Y on Al's site next to interstitial O in α-Al2O3 (R-3c) (charge +2, spin 1, about C1 symmetry, nucleus: Y with 8 O at 2.07 to 2.96 Å, part of the defect, 4.21 Å from the atom with the most spin) was studied in HSE06 (remark: the isotropic part lacks core polarization), where its ⁸⁹Y hyperfine A-tensor eigenvalue of smallest magnitude equals -1.53 MHz, its yttrium-89 principal hyperfine coupling of intermediate magnitude equals -2.10 MHz and its ⁸⁹Y hyperfine A-tensor eigenvalue of largest magnitude equals -5.37 MHz.
Within HSE06, Sb on Y's site in cubic Y2O3 (Ia-3) (charge +1, spin 1/2, on the Y site with 6 O at a mean 2.28 Å, about C3 symmetry, nucleus: Y with 6 O at 2.24 to 2.36 Å, 3.52 Å from the atom with the most spin, mean of 3 alike) (remark: this charge is never the stable one; the isotropic part lacks core polarization) is found to have a ⁸⁹Y hyperfine A-tensor eigenvalue of smallest magnitude of -1.08 MHz, an yttrium-89 principal hyperfine coupling of intermediate magnitude of -1.29 MHz and a ⁸⁹Y hyperfine A-tensor eigenvalue of largest magnitude of -1.49 MHz.